[r²SCAN+rVV10] ThCu2H2 (space group P6/mmm, no. 191): near-Fermi-level density of states (DOS, window half-width ≈ 0.2 eV) = 0.461 states/eV per atom
[DFT (PBEsol)] cubic BaTiO3 (space group Pm-3m), at 1.5 GPa: average electron effective mass = 0.56 mₑ [expt.: BaTiO3 (P4mm): electron mass 6.5 m_e (n-type)]
[MACE-MPA-0 (machine-learned potential)] Ge2ZrSnO6 (space group P4/mmm, no. 123): mean atomic volume = 13.8 A^3/atom
[DFT (PBE)] TiReSe4 (space group P-6m2, no. 187): near-Fermi-level density of states (DOS, window half-width ≈ 0.2 eV) = 0.637 states/eV per atom, spin polarisation in the vicinity of the Fermi level = 32.93 %, largest on-site spin moment = 0.373 μ_B
[DFT (PBE)] Ti3Nb2CN4 (space group R3m, no. 160), -1% uniaxial strain along [0001]: near-Fermi-level density of states (DOS, window half-width ≈ 0.2 eV) = 0.374 states/eV per atom
[MACE-MPA-0+D3(BJ) (machine-learned potential)] SnSi7C8 (space group Cm, no. 8), +0.5% biaxial strain in the (001) plane: mean atomic volume = 11.0 A^3/atom
[WC] Sn3Sb2 (space group Pn-3m), +1% biaxial strain in the (001) plane (remark: doubtful: the k-mesh, or the interpolation on it, may be too coarse): near-Fermi-level density of states (DOS, window half-width ≈ 0.2 eV) = 0.311 states/eV per atom
[r²SCAN+D3(BJ)] W4SeS7 (space group Cm): shortest bond length from Se to its first coordination sphere = 2.522 Å, largest Se–ligand distance in the first coordination shell = 2.526 Å